With r²SCAN, we obtain for NaMoSbO5 in P2_1/c an O 2p electron count per atom (filled states) of 4.9 and a band center ε_2p − E_VBM of occupied O states of -2.56 eV.
Calculations on Mg3O(CO3)2 in I-42m with r²SCAN yield a bulk modulus divided by modulus of rigidity of 1.99, a longitudinal sound velocity of 7.69 km/s, a transverse speed of sound of 4.22 km/s, an average sound speed v_avg of 4.70 km/s, a Debye temperature of 593 K and a κL,min of 1.6 W/m-K.
Calculations on HfPN3 in C2/c with r²SCAN yield a C11 of 418 GPa, a C12 of 121 GPa, a C13 of 110 GPa, a C22 of 316 GPa, a C23 of 162 GPa and a C33 of 452 GPa.
Calculations on AuGeSi in Amm2 with r²SCAN yield a lightness in the CIE L*a*b* color space of 71, an a* coordinate in CIELAB color space of 2, a b* value of -7 and a chroma (C*ab) of 8.
Calculations on C14H14O3 in P-1 with r²SCAN+rVV10 yield a C44 of 5.0 GPa, a C55 of 5.0 GPa, a C66 of 5.6 GPa, a C14 of 1.0 GPa, a C15 of 2.1 GPa and a C16 of -0.6 GPa.
Calculations on Cs4TiS4 in P4_2/nmc with r²SCAN+rVV10 yield an in-plane (ab) electron effective mass of 8.0 m₀ and an electron m* (∥ c) of 15 m₀.
With r²SCAN, we obtain for BaAg2SiF8 in P2/m an energy above the convex hull of 95 meV atom⁻¹, a cohesive energy of the solid of 4.48 eV/atom and a mass density of 4.97 g/cm³.
Calculations on Cs2Pd2RhS4 in Fmmm with r²SCAN+rVV10 yield a saturation magnetization of 0.050 T.